Computed values

- Al2Zr2TeSe [P4mm], +2% biaxial strain in the (110) plane, other dimensions held: PBEsol reflectance at 589 nm 58.13 %, refractive index n (λ = 589 nm) 2.744, extinction coefficient k at 589 nm 3.493, refractive index n (λ = 193 nm) 1.007, extinction coefficient k at 193 nm 2.420
- FeSi2Ti2 [C2/m]: PBEsol reflectance at 589 nm 49.88 %, refractive index n (λ = 589 nm) 3.071, refractive index n (λ = 193 nm) 2.073, extinction coefficient k at 193 nm 2.076
- BIr3Zr [Pm-3m]: r²SCAN reflectance at 589 nm 39.01 %, refractive index n (λ = 589 nm) 3.989, extinction coefficient k at 589 nm 1.128, refractive index n (λ = 193 nm) 1.519, extinction coefficient k at 193 nm 2.162
- A15 Mo3Si: rMS-RPBEl reflectance at 589 nm 58.95 %, refractive index n (λ = 589 nm) 4.443, extinction coefficient k at 589 nm 3.696, refractive index n (λ = 193 nm) 1.791, extinction coefficient k at 193 nm 2.795